First-principles data

wurtzite GaN (P63mc), interstitial Fe, charge +3, spin 5/2, about C3v symmetry, nucleus: Ga with 4 N at 1.93 to 2.02 Å, 4.21 Å from the atom with the most spin, mean of 3 alike; PBEsol on HSE06 geometries (remark: the isotropic part lacks core polarization); isotropic ⁶⁹Ga hyperfine coupling a: 2.85 MHz; axial ⁶⁹Ga hyperfine coupling b (A∥ = a + 2b): 0.93 MHz
gaseous W(SiH2Cl)Cl(CO)5; ωB97X-D3(BJ); dipole moment: 1.53 D
gas-phase dissociation SiH2Me → SiHMe + H; B2GP-PLYP-D3(BJ)//ωB97X-D3(BJ) (remark: not checked against measurements); bond dissociation energy at 0 K: 2.89 eV
reaction cyclo[CH(SiCl)CHCHCHCH]* → (Cp)* + SiCl* on Si-terminated ZrSi2(021) (axes c < a < b); r²SCAN+rVV10//rev-vdW-DF2 (remark: not checked against measurements); reaction energy (each species adsorbed separately): -0.57 eV
uncoated Cu2O(111) substrate, ordered monolayer of the thiol C6H6S (R-SH → RS* + H*, R = phenyl, H* on a surface anion), 3.23 molecules per nm², 1 per cell; rev-vdW-DF2 (remark: this kind of calculation missed its lab check; such tilts were far too large; a non-stoichiometric surface may be more stable; includes a rearrangement of the surface); tilt of the tails from the surface normal: 50 degrees
sandwich of non-crystalline HfO2 between TiN(001) slabs (oxygen content raised by 5.2 atoms per nm²), interstitial O (4.3 Å into the amorphous HfO2 from the electrode's outer plane; nearest its centre are O at 0.0 Å, Hf at 1.9 Å and Hf at 1.9 Å) in a stack; PBEsol on r²SCAN geometries (remark: atoms' shifts narrowly missed their lab check; one small model of the interface; the stack has a lower, rebuilt form; includes a wider rearrangement of the stack; atoms move off their sites); initial-state Hf 4f binding-energy shift caused by the defect (one atom 3.6 Å from the defect's centre): -0.11 eV; initial-state Hf 4f binding-energy shift caused by the defect (one atom 3.7 Å from the defect's centre): -0.15 eV; initial-state O 1s binding-energy shift caused by the defect (one atom 3.7 Å from the defect's centre): -0.31 eV
the reaction Ti(N(CH3)2)2(NH)* → Ti(HN(CH3)2)(N(CH3)2)N* on N/Ti-terminated TiN(100); r²SCAN+rVV10//rev-vdW-DF2 (remark: the same calculation in rev-vdW-DF2 missed its lab check); activation barrier from the adsorbed reactant: 1.92 eV
single Ru adatom at a type-A step edge (square microfacet) of Ir(111); r²SCAN+rVV10 (remark: functionals disagree on its spin); distance to the nearest Ir atom (at the step's foot): 2.52 Å; Bader charge (at the step's foot): 0.35 e; magnitude of its Hirshfeld spin moment (at the step's foot): 1.84 μB